DFT results

When a (110) slab of Li₂Sc₂O (Fd3̄m) is calculated with r2SCAN+rVV10, the surface energy is 0.85 J/m². We ran HSE06 hybrid DFT on Mg2Sb2Te5 (P-3m1) and found that its calculated least direct gap is 0.77 eV.